Simulation summary

KNiP3O9 in R3, at 300 K | r2SCAN+U | 50% thermal conductivity accumulation frequency: 61 cm⁻¹ | 90% thermal conductivity accumulation frequency: 287 cm⁻¹